compound & space group & case & method & remark & result & experimental value \\
\hline
W$_{3}$MoO$_{12}$ & #123 & - & DFT (r2SCAN) & doubtful & m$_{h}$* (harmonic average over directions) 1.713 m_0 & - \\
In$_{2}$GaAlO$_{6}$ & #187 & - & WC & - & m$_{h}$* (harmonic average over directions) 1.890 m_0 & - \\
KLiCu$_{2}$Te$_{2}$ & #164 & - & DFT (PBE) & - & m$_{h}$* (harmonic average over directions) 0.242 m_0 & - \\
Pb2SSe & P3m1 & - & DFT (PBEsol) & - & m$_{h}$* (harmonic average over directions) 0.256 m_0; elastic stiffness constant C$_{11}$ 55.25 GPa; elastic stiffness constant C$_{12}$ 57.31 GPa; elastic stiffness constant C$_{13}$ 10.19 GPa; elastic stiffness constant C$_{33}$ 72.60 GPa & - \\
AgAl$_{5}$Se$_{8}$ & #216 & - & WC & doubtful: the gap is so narrow that the bands may be inverted & m$_{h}$* (harmonic average over directions) 0.707 m_0 & - \\
SbAlO$_{3}$ & #99 & on the lattice of SbFeO3 & DFT (r2SCAN) & - & m$_{h}$* (harmonic average over directions) 0.569 m_0 & - \\
Mg$_{2}$TiGeO$_{6}$ & #146 & -0.8% uniaxial strain along [0001] & DFT (PBEsol) & - & m$_{h}$* (harmonic average over directions) 1.602 m_0; elastic strain energy 0.547 meV/atom; stress along the uniaxial loading direction (positive for tension) -1.897 GPa & - \\
B$_{2}$O$_{3}$ & #167 & +3% biaxial strain in the (0001) plane, other dimensions held & DFT (r2SCAN) & doubtful & m$_{h}$* (harmonic average over directions) 2.021 m_0 & - \\
B$_{3}$P$_{2}$As & #119 & +1% uniaxial strain along [100], other dimensions held & GFN1-xTB (tight binding) & - & m$_{h}$* (harmonic average over directions) 0.221 m_0; elastic strain energy 1.335 meV/atom; stress along the uniaxial loading direction (positive for tension) 3.420 GPa & - \\
rock salt AgBr & - & +0.5% biaxial strain in the (111) plane & DFT (PBEsol) & doubtful & m$_{h}$* (harmonic average over directions) 0.498 m_0 & unstrained AgBr (Fm-3m): hole mass = 1.1 m_e (polaron mass, cyclotron resonance) \\
ScInO3 & R3c & -1.5% biaxial strain in the (10-10) plane & TPSS & doubtful & m$_{h}$* (harmonic average over directions) 2.127 m_0 & - \\
MgZn$_{2}$O$_{3}$ & #146 & - & DFT (PBEsol) & - & m$_{h}$* (harmonic average over directions) 0.679 m_0 & - \\